compound, system, functional, remark, vertical charge transition level above the Ge VBM (charge +1 → 0) [eV], relaxation energy after the vertical transition from charge +1 to 0 [eV], "mass-weighted atomic displacement on charge capture or emission, ΔQ (+1/0) [amu^½ Å]"
near-interface O vacancy in GeO₂/Ge(111), "0.6 Å into the amorphous GeO2 from interface 1, at a site bonded to 2 Ge", hybrid DFT (HSE06), one site in one model; one charge is only metastable; this method missed its lab check; includes rebonding, 0.41, 1.70, 23.8
near-interfacial V_Ge center in an Al₂O₃-on-Ge(001) stack, "3.3 Å into the Ge from interface 1, the upper (001) face of Ge against Al2O3, at a site bonded to 4 Ge", hybrid DFT (HSE06), one site in one model; one charge is only metastable; includes a wider rearrangement of the stack; its rebonding leaves an atom further out short of a bond; not converged with the cell's size; this method missed its lab check; includes rebonding, -0.01, 0.32, 3.7